DFT results

We ran DFT (PBEsol) on monoclinic Fe5Ni2 [C2/m] and found that its D(E) averaged from about 0.2 eV below to about 0.2 eV above E_F is 1.052 states/eV per atom, its spin polarization near E_F is -18.03 % and its maximum site-projected spin moment is 2.368 μB.

We ran SCAN on hexagonal Ru2Ge [P6_3/mmc] (at 4.5 GPa) and found that its D(E) averaged from about 0.2 eV below to about 0.2 eV above E_F is 0.913 states/eV per atom, its spin polarization near E_F is -49.39 % and its maximum site-projected spin moment is 1.115 μB.

When orthorhombic TaNb2C3 [Immm] is calculated with r2SCAN meta-GGA, the D(E) averaged from about 0.2 eV below to about 0.2 eV above E_F is 0.320 states/eV per atom.

When Pd4GeSi3 [Pm] (-3% biaxial strain in the (010) plane) is calculated with RPBE, the D(E) averaged from about 0.2 eV below to about 0.2 eV above E_F is 0.227 states/eV per atom.

We ran DFT (PBEsol) on orthorhombic NbRh [Pmma] (+1% uniaxial strain along [010]) and found that its D(E) averaged from about 0.2 eV below to about 0.2 eV above E_F is 1.032 states/eV per atom, its mean Fermi velocity ⟨v_F⟩ is 3.955 10⁵ m/s, its strain energy is 1.377 meV per atom and its uniaxial stress (tension positive) is 2.676 GPa.

When tetragonal W6PtPd [P4/mmm] is calculated with WC, the D(E) averaged from about 0.2 eV below to about 0.2 eV above E_F is 0.810 states/eV per atom.

When orthorhombic CaTaNb2O6 [Amm2] (on the lattice of BaTaNb2O6) is calculated with r2SCAN meta-GGA (remark: doubtful), the D(E) averaged from about 0.2 eV below to about 0.2 eV above E_F is 0.251 states/eV per atom.

When trigonal NbSiC2 [P3m1] (-1% biaxial strain in the (0001) plane) is calculated with DFT (PBEsol), the D(E) averaged from about 0.2 eV below to about 0.2 eV above E_F is 0.418 states/eV per atom, the strain energy is 2.923 meV per atom and the mean biaxial stress (tension positive) is -3.579 GPa.